DFT results

| Compound | Theory | Remark | Result |
|---|---|---|---|
| AlGaAs₂ (100) [zincblende (110)] deposited on MgO (100) | r²SCAN+rVV10 with HSE06 band edges | - | hole barrier from the film into the substrate 3.20 eV; electron barrier from the substrate into the film -1.74 eV |
| Pm-3m CsAu(100) on Pnma MoO3(100) | r²SCAN+rVV10 with HSE06 band edges | - | hole barrier from the film into the substrate 2.25 eV; electron barrier from the substrate into the film 0.118 eV |
| GaAs/Ga₀.₆₂₅In₀.₃₇₅As heterostructure on GaAs(001) | HSE06 + spin-orbit coupling | - | electron barrier from the first layer into the second layer -0.329 eV; hole barrier from the first layer into the second layer -0.152 eV; computed energy gap of the first layer 1.30 eV; computed energy gap of the second layer 0.823 eV |
| Mg₀.₄₃₇₅Zn₀.₅₆₂₅S/ZnSe heterostructure on GaAs(110) | HSE06 + spin-orbit coupling | - | electron barrier from the first layer into the second layer -0.181 eV; hole barrier from the first layer into the second layer -0.920 eV; computed energy gap of the first layer 3.42 eV; computed energy gap of the second layer 2.32 eV |
| Ti₅Se₄ (100)/ZnTe (110) interface | r²SCAN+rVV10 | this method failed a lab check: work of separation | interface separation energy 0.267 J/m2 |
| V (110)/trigonal La₂O₃ (0001) interface | r²SCAN+rVV10 | - | shortest interfacial contact distance 1.99 Å; interface dipole 2.86 eV |
| FeAl₃Si₂ (001)/Au (100) interface, coincidence cell 2 | r²SCAN+rVV10 | - | interface separation energy 3.56 J/m2; shortest interfacial contact distance 2.53 Å; work function of the film minus that of the substrate -0.437 eV |
| Cr3Si on GaP(001) | r²SCAN | - | interface energy per unit area 1.30 J/m2 |